Calculated properties

RPBE//r²SCAN+rVV10 run on otherwise H-covered Ge(001)-2×1, reaction PH3(g) → PH2* + H* (dissociative adsorption) at the two atoms of one dimer (bare Ge and bare Ge), 2.56 nm² cell (remark: r2SCAN+rVV10 missed its lab check on barriers) finished: activation barrier (from the adsorbed state) = 0.82 eV, transition-state energy (relative to the separated reactants) = 0.40 eV, reverse barrier = 1.42 eV
HSE06-D3(BJ)//r²SCAN+rVV10 run on otherwise H-passivated Si(001)-2×1 surface, reaction H* + Cl* → HCl(g) (recombinative desorption) at neighbouring atoms of two dimers in one row (Si-H and Ge-Cl), 2.36 nm² cell (remark: r2SCAN+rVV10 missed its lab check on barriers; a lower path may exist; the saddle may be that of another motion) finished: activation barrier = 2.63 eV, reverse barrier (from the adsorbed products) = 0.01 eV, overall barrier (largest rise from any state to a later one, desorption included) = 2.70 eV